Computed values

Zn3PdRh2 (P4/mmm), +1% biaxial strain in the (100) plane
functional: PBEsol+DMFT
largest persistent d-electron local moment in the paramagnet: 0.072 μ_B
largest equal-time local magnetic moment of any d shell: 1.044 μ_B
QP mass enhancement: 1.131

Al3Ni4W (I4/mmm)
functional: PBEsol+DMFT
largest persistent d-electron local moment in the paramagnet: 0.047 μ_B
largest equal-time local magnetic moment of any d shell: 0.989 μ_B
QP mass enhancement: 1.164